First-principles data

Task: estimate the HSE06 result for substitutional N on the O site in amorphous Ga-Zn-O (Ga:Zn = 2:1) (O site originally coordinated by three Ga atoms at 1.86, 1.92 and 2.02 Å) (remark: a learned potential made the glass; not checked against measurements, and a related check on crystals missed; a single hole may be bound too weakly; one site in one model).
Answer: E_CBM - E(0/-) 1.45 eV and E(0/-) - E_VBM 1.29 eV

Q: What does DD-PBE0 give for F on O's site in amorphous InGaZnO4 (at an O site originally bonded to Ga at 1.83 Å, Ga at 1.85 Å, Zn at 1.96 Å) (remark: a learned potential made the glass; not checked against measurements; one site in one model; the ion has left its site, so it's more like an interstitial near a neutral vacancy)?
A: The E_CBM - E(+/-) is -0.20 eV.

Q: What does HSE06 give for interstitial O in amorphous In-Ga-Zn oxide (In:Ga:Zn = 5:1:6) (at a site where it rests at charge 0 as a peroxide ion, with O bonded to Zn at 2.00 Å, In at 2.18 Å, and O bonded to Zn at 2.05 Å, In at 2.20 Å, In at 2.34 Å) (remark: a learned potential made the glass; not checked against measurements, and a related check on crystals missed; a single hole may be bound too weakly; one site in one model; includes a lasting rearrangement of the glass)?
A: The E_CBM - E(0/-) is 0.55 eV, the E_CBM - E(-/2-) is 1.26 eV, the E(0/-) - E_VBM is 1.67 eV and the E(-/2-) - E_VBM is 0.97 eV.

Task: estimate the HSE06 (relaxed in HSE06) result for F_O in amorphous In-Ga-Zn-O (In:Ga:Zn = 2:1:2) (averaged across sites) (remark: a learned potential made the glass; not checked against measurements; some sites trap no further electrons; some of its traps are shallow in r2SCAN, and may ionise in a larger cell).
Answer: E_CBM - E(+/-) -0.89 eV

Task: estimate the HISS result for oxygen interstitial (O_i) in amorphous In-Ga oxide with In:Ga = 2:1 (at a site where it rests at charge 0 as a peroxide ion, with O bonded to Ga at 2.02 Å, Ga at 2.02 Å, In at 2.30 Å, and O bonded to In at 2.20 Å, In at 2.21 Å) (remark: a learned potential made the glass; not checked against measurements, and a related check on crystals missed; one site in one model).
Answer: E_CBM - E(0/2-) 1.15 eV and E(0/2-) - E_VBM 2.21 eV

Task: estimate the DD-PBE0 result for substitutional F on the O site in amorphous In-Ga-O (In:Ga = 1:2) (O site, original bond lengths 1.78 Å (Ga), 2.05 Å (In), 2.12 Å (In)) (remark: a learned potential made the glass; not checked against measurements; one site in one model; includes a lasting rearrangement of the glass).
Answer: E_CBM - E(+/-) 0.16 eV

Task: estimate the HSE06 (relaxed in HSE06) result for substitutional N on the O site in amorphous Ga-Zn-O (Ga:Zn = 5:1) (O site originally coordinated by three Ga atoms at 1.87, 1.93 and 1.95 Å) (remark: a learned potential made the glass; not checked against measurements, and a related check on crystals missed; the RPA puts such levels lower in energy; one site in one model).
Answer: E_CBM - E(+/-) 1.43 eV

Q: What does dielectric-dependent range-separated hybrid r²SCAN give for Y_N defect in a freestanding h-BN monolayer (remark: the conduction band edge is a weakly bound state; such values missed their lab check)?
A: The E_CBM - E(2+/+) is 7.00 eV.

Q: What does r2SCAN give for Cl on O's site in amorphous In-Zn oxide (In:Zn = 5:1) (at an O site originally bonded to Zn at 1.93 Å, In at 2.10 Å, In at 2.14 Å) (remark: a learned potential made the glass; not checked against measurements; one site in one model; in a larger cell the conduction band may take its electrons; includes a lasting rearrangement of the glass)?
A: The E_CBM - E(+/-) is -1.65 eV.

Task: estimate the r2SCAN result for H_i in a-In-Ga-Zn-O (In:Ga:Zn = 2:1:1) (averaged across sites) (remark: a learned potential made the glass; not checked against measurements; the RPA puts such levels lower in energy; some of its traps are shallow in r2SCAN, and may ionise in a larger cell).
Answer: E_CBM - E(+/-) -0.94 eV and (+1/-1) charge transition level below the conduction band minimum, after any downhill hop in each charge state -0.95 eV

Task: estimate the r2SCAN result for Cl_O in amorphous In-Ga-Zn-O (In:Ga:Zn = 1:1:2) (on the O site with neighbors Zn (1.94 Å), Zn (2.00 Å), In (2.12 Å) and Ga (2.14 Å) in the pristine host) (remark: a learned potential made the glass; not checked against measurements; one site in one model; includes a lasting rearrangement of the glass).
Answer: E_CBM - E(+/-) -0.79 eV

Task: estimate the HSE06 (relaxed in HSE06) result for N on O's site in amorphous In-Zn oxide (In:Zn = 1:3) (at an O site originally bonded to Zn at 1.99 Å, Zn at 2.02 Å, In at 2.13 Å, In at 2.30 Å) (remark: a learned potential made the glass; not checked against measurements, and a related check on crystals missed; the RPA puts such levels lower in energy; one site in one model).
Answer: E_CBM - E(+/-) 1.17 eV